First-principles data

When GaCoV (space group P63/mmc) is calculated with DFT-r2SCAN, the hydrostatic bulk modulus is 145 GPa. When C6H6KLiO7 (space group P-1) is calculated with r²SCAN+rVV10, the K/μ is 2.01, the longitudinal elastic wave velocity (vl) is 5.03 km/s, the S-wave velocity VS is 2.75 km/s, the vm is 3.06 km/s, the Debye temperature (ΘD) is 432 K and the theoretical minimum κL is 1.3 W m-1 K-1. When OsAcNaO6 (space group P312) is calculated with DFT-HSE06, the calculated direct band gap is 2.21 eV, the calculated band gap including spin-orbit coupling is 2.09 eV and the calculated smallest direct gap including spin–orbit coupling (SOC) is 2.11 eV. When U3ThTl2O12 (space group R-3m) is calculated with DFT-r2SCAN, the average atomic basin volume of thallium from Bader analysis is 37.6 Å3, the average atomic basin volume of thorium from Bader analysis is 18.8 Å3, the average atomic basin volume of uranium from Bader analysis is 14.4 Å3 and the average atomic basin volume of oxygen from Bader analysis is 17.3 Å3. When Ni2LaSrSb2 (space group P-3m1) is calculated with DFT-r2SCAN, the density of electronic states at εF is 0.32 per eV per atom. We ran r²SCAN+U on CdZnNi2F8 (space group Cmmm) and found that its CBM effective mass is 0.49 m₀. We ran DFT-r2SCAN on ScCu6O8 (space group Fm-3m) and found that its total magnetic moment per atom is 0.06 μB/atom. When Ga3Pt2Mg4 (space group C2/m) is calculated with DFT-r2SCAN, the occupation n_5d per Pt atom is 9.2, the occupied Pt 5d band center relative to the Fermi level is -4.02 eV, the occupation n_4s per Ga atom is 1.4, the occupied Ga 4s band center relative to the Fermi level is -6.74 eV, the occupation n_4p per Ga atom is 2.8 and the occupied Ga 4p band center relative to the Fermi level is -3.28 eV.